crystal, case, theory, remark, nuclear quadrupole coupling constant C_Q of ¹⁷O [MHz], ηQ
amorphous InGaZnO4 of low density (4.75 g/cm³), "O atom (bonded to 1 Ga and 2 Zn at 1.80 to 1.97 Å), defect-free, quenched sample 1", DFT (r2SCAN), such values missed their lab check; a learned potential made the glass, -5.26, 0.83